Calculated properties

Within Boltzmann transport at a constant relaxation time (r2SCAN's bands fitted to HSE06's, with spin-orbit coupling), Ca2RuH4 in I4/mmm (temperature: 600, bands: hse06, doping: 21) is found to have a peak thermoelectric power factor (PF) for holes at 600 K with a constant relaxation time of 10 fs of 33.6 μW/(cm K²), a doping-optimized p-type power factor along the most favorable axis at 600 K for a 10 fs scattering time of 42.6 μW/(cm K²) and a p-type PF_best/PF_worst at 600 K and the optimal doping for the best axis of 2.6.